Calculations on the (100) surface of CeRh2B2C in I4/mmm (5.7 Å film) with BEEF-vdW yield a work function of 4.22 eV. With PBEsol, we obtain for the (110) surface of Ti2Ag3 in P4/nmm (4.7 Å film) a work function of 4.33 eV. With HLE17, we obtain for a neutral Al vacancy in a sheet of AlOCl (24-atom cell) (remark: doubtful) a work function of 9.44 eV. With HSE06, we obtain for a (101)-oriented surface of Ni2PdCo3 in P4/mmm (4.9-Å-thick slab) (remark: doubtful) a work function of 4.31 eV.